* cubic Be3Re [Pm-3m]: r²SCAN net spin moment 0.00 μ_B/atom
* rhombohedral AlBC2 [R-3m]: r²SCAN net spin moment 0.00 μ_B/atom
* orthorhombic K2NH2Br [Cmm2]: r²SCAN net spin moment 0.00 μ_B/atom
* tetragonal Hf3GeO8 [I-42m]: GGA-PBEsol net spin moment 0.00 μ_B/atom